First-principles data

Task: estimate the PBEsol on HSE06 geometries result for Be on Al's site next to C on N's site in wurtzite AlN (P63mc) (charge -1, spin 1/2, about C3v symmetry, nucleus: N with 4 Al at 1.88 to 1.93 Å, 3.02 Å from the atom with the most spin, mean of 3 alike).
Answer: ¹⁴N isotropic hyperfine coupling constant 5.21 MHz, nitrogen-14 anisotropic hyperfine parameter (A∥ − a)/2 1.89 MHz, ¹⁴N nuclear quadrupole coupling constant 0.07 MHz and ∫(ρ↑ − ρ↓) dV over the atom's Voronoi cell 0.036 electrons

Q: What does DD-PBE0 on HSE06 geometries give for the Be-Be pair (BeB–BeB) in h-boron nitride (P63/mmc, no. 194) (at the measured lattice, charge 0, spin 1, about C1 symmetry, nucleus: N with 2 B at 1.42 to 1.43 Å and 1 Be at 1.60 Å, 2.54 Å from the atom with the most spin)?
A: The ¹⁴N isotropic hyperfine coupling constant is 9.05 MHz, the nitrogen-14 anisotropic hyperfine parameter (A∥ − a)/2 is 3.85 MHz, the ¹⁴N nuclear quadrupole coupling constant is -1.19 MHz and the ∫(ρ↑ − ρ↓) dV over the atom's Voronoi cell is 0.141 electrons.

Task: estimate the HSE result for the Ca-Li pair (Ca_Ga–Li_i) in gallium nitride (charge +1, spin 1/2, about Cs symmetry, nucleus: N with 4 Ga at 1.92 to 1.95 Å, 2.81 Å from the atom with the most spin, mean of 2 alike).
Answer: ¹⁴N isotropic hyperfine coupling constant 4.43 MHz, nitrogen-14 anisotropic hyperfine parameter (A∥ − a)/2 3.46 MHz, ¹⁴N nuclear quadrupole coupling constant 0.25 MHz, asymmetry parameter of the electric-field-gradient (EFG) tensor 0.47, ∫(ρ↑ − ρ↓) dV over the atom's Voronoi cell 0.060 electrons and site-projected net spin of s character (PAW sphere) 0.002 electrons